* rhombohedral ordered In0.5Ga0.5Se (space group R3m, rhombohedral), 2D form, 1-layer-thick film: DFT-PBE (remark: doubtful) ionization energy 6.05 eV
* MoSSe (space group P-6m2), neutral Mo-on-Se antisite, 24-atom cell: DFT (LDA) net spin moment of the cell 1.931 μB, largest spin moment on one atom 1.407 μB
* tetragonal NaLaHfSnO6 (space group I-4, tetragonal): DFT-PBEsol volume 13.0 Å³/atom
* ScNbO4 (space group I41/a), (001) surface, 8.0 Å film: DFT-PBE surface energy 0.62 J/m2